First-principles data

* Ti2MoCu (Fm-3m): PBEsol DOS near EF (about ±0.4 eV) 0.808 states/eV per atom
* Au1 Pd3 Te8 (C2/m): PBEsol DOS near EF (about ±0.4 eV) 0.486 states/eV per atom
* Hf6ZrN7 (C2/m), neutral H interstitial, 42-atom cell: AM05 DOS near EF (about ±0.4 eV) 0.300 states/eV per atom
* Ba1 H4 Ti1 (R-3m), neutral vacancy on the Ba sublattice, 42-atom cell: r2SCAN+SOC (remark: doubtful: the cells may differ in a second way, such as a distortion that only some of them made, so their differences needn't come from the stated change) DOS near EF (about ±0.4 eV) 0.100 states/eV per atom
* Nb2VAu2 (I4/mmm), neutral V-on-Au antisite, 25-atom cell: r2SCAN DOS near EF (about ±0.4 eV) 0.809 states/eV per atom
* Ag1 In1 Ti1 Zn1 (P4mm), Cd substitutional on In, 1 in 8: r2SCAN+D3(BJ)-ATM DOS near EF (about ±0.4 eV) 0.556 states/eV per atom
* Au1 Mg1 Pd1 Pt1 (Pmmm): PBEsol DOS near EF (about ±0.4 eV) 0.613 states/eV per atom
* Mo2GaC MAX phase (P63/mmc), Cr substituting for Ga, 1 in 8: HSE06 DOS near EF (about ±0.4 eV) 0.419 states/eV per atom, spin polarization near the Fermi level 5.04 %, total spin moment ms of the cell 4.043 Bohr magnetons, largest on-site spin moment 3.873 Bohr magnetons
* Ba2 O6 Ru1 Ta1 (Cmmm), Cl substitutional on O (next to 2 Ru), 1 in 18: r2SCAN DOS near EF (about ±0.4 eV) 0.115 states/eV per atom, spin polarization near the Fermi level -37.73 %, total spin moment ms of the cell 2 Bohr magnetons, largest on-site spin moment 0.776 Bohr magnetons
* Ga1 La4 Sb1 (C2/c): BLYP DOS near EF (about ±0.4 eV) 1.332 states/eV per atom
* C5 Hf3 Ti2 (C2/m), Ta substitutional on Ti, 1 in 6: optB86b-vdW DOS near EF (about ±0.4 eV) 0.167 states/eV per atom
* ferric oxide (R-3c): optB86b-vdW+U DOS near EF (about ±0.4 eV) 0.018 states/eV per atom, largest on-site spin moment 4.479 Bohr magnetons [observed: Fe2O3 (α, corundum, R-3c): ordered moment 5 μB (for Fe)]
* Ga5 Ir1 Zr1 (P4/mmm): BEEF-vdW DOS near EF (about ±0.4 eV) 0.394 states/eV per atom
* Al1 In2 Mg1 Sr1 (I-4m2), Sn substitutional on Mg, 1 in 5: r2SCAN DOS near EF (about ±0.4 eV) 0.277 states/eV per atom
* Ag1 Nb1 Pd14 (P4/mmm): r2SCAN DOS near EF (about ±0.4 eV) 1.013 states/eV per atom
* Sr3Ga8 (C2/m), Cd substituting for Ga (site 2 of 4), 1 in 24: r2SCAN DOS near EF (about ±0.4 eV) 0.367 states/eV per atom
* Ca1 Zn1 (Cmcm), neutral interstitial H, 24-atom cell: SOGGA11 DOS near EF (about ±0.4 eV) 0.730 states/eV per atom
* Br6 Mo1 Rb1 (R-3m): BEEF-vdW DOS near EF (about ±0.4 eV) 0.492 states/eV per atom, spin polarization near the Fermi level 87.08 %, largest on-site spin moment 0.950 Bohr magnetons
* As1 Sc3 Te3 (P21/m): vdW-DF2 DOS near EF (about ±0.4 eV) 0.219 states/eV per atom
* Rh2Al5 (P63/mmc): r2SCAN+SOC DOS near EF (about ±0.4 eV) 0.155 states/eV per atom
* N2 Ti1 Zr1 (P4mm): HSE06 DOS near EF (about ±0.4 eV) 0.321 states/eV per atom
* Al4 Ca2 Cu1 Pd1 (Amm2), neutral vacancy on the Al sublattice (12-fold site), 32-atom cell: HSE06 DOS near EF (about ±0.4 eV) 0.359 states/eV per atom
* Al3 Ru2 (I4/mmm), vanadium substitutional on Ru, 1 in 10: r2SCAN DOS near EF (about ±0.4 eV) 0.273 states/eV per atom, spin polarization near the Fermi level 5.51 %, total spin moment ms of the cell 1.516 Bohr magnetons, largest on-site spin moment 1.394 Bohr magnetons
* Al2 C1 V3 (P4132): r2SCAN+D3(BJ)-ATM DOS near EF (about ±0.4 eV) 0.485 states/eV per atom